Computed values

r2SCAN+rVV10 run on glassy Si0.66Al0.22B0.12OxNy (N/(N+O) = 0.52) (remark: a learned potential made the glass) finished: mass per unit volume = 2.776 g/cm^3, Young's modulus of elasticity = 169 GPa, average cation CN = 3.96, mean nearest-neighbour bond distance = 1.709 Å, formation energy per atom (E_form) = -1.91 eV per atom